- diamond cubic Si (No. 227), tin–vacancy pair, spin state with total moment 1 μB for defect charge +1 and 2 μB for defect charge 0: DFT-r2SCAN (remark: it has rearranged away from the named sites; the spin is unsure; depends on the cell's size; such values missed their lab check) E(q = +1, Req of q = 0) − E(q = +1, Req of q = +1) 0.02 eV, Huang–Rhys factor for lattice relaxation after the charge-state change 0 → +1, evaluated in charge state +1 0.60, effective phonon energy ħΩ in charge state +1, along the +1/0 configuration coordinate 29 meV, E(q = 0, Req of q = +1) − E(q = 0, Req of q = 0) 0.02 eV, Huang–Rhys factor for lattice relaxation after the charge-state change +1 → 0, evaluated in charge state 0 0.62, effective phonon energy ħΩ in charge state 0, along the +1/0 configuration coordinate 30 meV
- InGaZnO₄ (No. 10), substitutional phosphorus on the oxygen site, cations ordered, O site, first shell of 3 In + 1 Zn with mean distance 2.12 Å, m_tot = 0 μB at q = +7 and 1 μB at q = +6, metastable (not lowest-energy) state at q = +7: DD-r²SCAN (remark: it has rearranged away from the named sites; one charge is never the lowest (negative U); an unsure charge correction; such values missed their lab check) E(q = +7, Req of q = +6) − E(q = +7, Req of q = +7) 1.45 eV
- alpha-Al2O3 (R-3c), Os on Al's site, net spin 1 μB at charge -2 and 0 μB at charge -3: DFT-r2SCAN (remark: one charge is never the lowest (negative U); such values missed their lab check) E(q = -2, Req of q = -3) − E(q = -2, Req of q = -2) 2.58 eV
- monoclinic HfO2 (P21/c), S on O's site, on the O site with 3 Hf neighbours at a mean 2.08 Å, net spin 0 μB at charge +8 and 1 μB at charge +7: DD-r²SCAN (remark: it has rearranged away from the named sites; the same atoms are lower as another defect; one charge is never the lowest (negative U); an unsure charge correction; such values missed their lab check) E(q = +8, Req of q = +7) − E(q = +8, Req of q = +8) 3.24 eV, E(q = +7, Req of q = +8) − E(q = +7, Req of q = +7) 2.74 eV
- wurtzite GaN, substitutional nickel on the gallium site, spin state with total moment 3 μB for defect charge 0 and 2 μB for defect charge -1: DFT-r2SCAN (remark: such values missed their lab check) E(q = 0, Req of q = -1) − E(q = 0, Req of q = 0) 0.45 eV, Huang–Rhys factor for lattice relaxation after the charge-state change -1 → 0, evaluated in charge state 0 7.9, effective phonon energy ħΩ in charge state 0, along the 0/-1 configuration coordinate 48 meV, E(q = -1, Req of q = 0) − E(q = -1, Req of q = -1) 0.46 eV, Huang–Rhys factor for lattice relaxation after the charge-state change 0 → -1, evaluated in charge state -1 8.2, effective phonon energy ħΩ in charge state -1, along the 0/-1 configuration coordinate 48 meV
- alpha-GeSe, substitutional titanium on the germanium site: DFT-HSE06 (remark: unreliable, as a larger cell changes the relaxation energy greatly; this method missed its lab check on levels) reorganization energy for electron capture by the q = +1 defect 0.17 eV, average phonon energy for electron capture in charge state +1 22 meV
- zinc-blende InP (F-43m), Ga on P's site, net spin 2 μB at charge 0 and 1 μB at charge -1: DFT-HSE06 (remark: the spin is unsure; such values missed their lab check) E(q = 0, Req of q = -1) − E(q = 0, Req of q = 0) 0.24 eV, Huang–Rhys factor for lattice relaxation after the charge-state change -1 → 0, evaluated in charge state 0 17, effective phonon energy ħΩ in charge state 0, along the 0/-1 configuration coordinate 13 meV, E(q = -1, Req of q = 0) − E(q = -1, Req of q = -1) 0.28 eV, Huang–Rhys factor for lattice relaxation after the charge-state change 0 → -1, evaluated in charge state -1 17, effective phonon energy ħΩ in charge state -1, along the 0/-1 configuration coordinate 15 meV
- diamond (C), single vacancy, total spin moment of 0 μB in the 0 charge state and 1 μB in the -1 charge state, with a metastable structure in the -1 charge state: DFT-r2SCAN (remark: the spin is unsure; may be a broken-symmetry spin state; such values missed their lab check) E(q = 0, Req of q = -1) − E(q = 0, Req of q = 0) 0.11 eV, Huang–Rhys factor for lattice relaxation after the charge-state change -1 → 0, evaluated in charge state 0 1.3, effective phonon energy ħΩ in charge state 0, along the 0/-1 configuration coordinate 83 meV, E(q = -1, Req of q = 0) − E(q = -1, Req of q = -1) 0.10 eV, Huang–Rhys factor for lattice relaxation after the charge-state change 0 → -1, evaluated in charge state -1 1.2, effective phonon energy ħΩ in charge state -1, along the 0/-1 configuration coordinate 79 meV
- α-quartz SiO₂ (No. 154), substitutional osmium on the silicon site, total spin moment of 0 μB in the 0 charge state and 1 μB in the -1 charge state, with a metastable structure in the -1 charge state: HISS (remark: the spin is unsure; a lower electronic state was found; such values missed their lab check) E(q = 0, Req of q = -1) − E(q = 0, Req of q = 0) 2.00 eV, Huang–Rhys factor for lattice relaxation after the charge-state change -1 → 0, evaluated in charge state 0 89, effective phonon energy ħΩ in charge state 0, along the 0/-1 configuration coordinate 19 meV, E(q = -1, Req of q = 0) − E(q = -1, Req of q = -1) 1.73 eV, Huang–Rhys factor for lattice relaxation after the charge-state change 0 → -1, evaluated in charge state -1 58, effective phonon energy ħΩ in charge state -1, along the 0/-1 configuration coordinate 25 meV
- HfZrO₄ (No. 7), substitutional platinum on the hafnium site, spin state with total moment 1 μB for defect charge -5 and 0 μB for defect charge -6: DFT-HSE06 (remark: it has rearranged away from the named sites; one charge is never the lowest (negative U); an unsure charge correction; such values missed their lab check) E(q = -5, Req of q = -6) − E(q = -5, Req of q = -5) 1.01 eV, Huang–Rhys factor for lattice relaxation after the charge-state change -6 → -5, evaluated in charge state -5 34, effective phonon energy ħΩ in charge state -5, along the -5/-6 configuration coordinate 24 meV, E(q = -6, Req of q = -5) − E(q = -6, Req of q = -6) 1.06 eV, Huang–Rhys factor for lattice relaxation after the charge-state change -5 → -6, evaluated in charge state -6 36, effective phonon energy ħΩ in charge state -6, along the -5/-6 configuration coordinate 24 meV
- zinc-blende GaAs (No. 216), arsenic vacancy, spin state with total moment 1 μB for defect charge 0 and 0 μB for defect charge -1: DD-r²SCAN (remark: one charge is never the lowest (negative U); such values missed their lab check) E(q = -1, Req of q = 0) − E(q = -1, Req of q = -1) 0.68 eV
- BN (F-43m), O on N's site, net spin 0 μB at charge +1 and 1 μB at charge 0: DFT-HSE06 (remark: one charge is never the lowest (negative U); such values missed their lab check) E(q = +1, Req of q = 0) − E(q = +1, Req of q = +1) 1.02 eV, Huang–Rhys factor for lattice relaxation after the charge-state change 0 → +1, evaluated in charge state +1 12, effective phonon energy ħΩ in charge state +1, along the +1/0 configuration coordinate 75 meV, effective phonon energy ħΩ in charge state 0, along the +1/0 configuration coordinate 61 meV, luminescence band width at 0 K for capture of a hole by the defect with charge 0 0.59 eV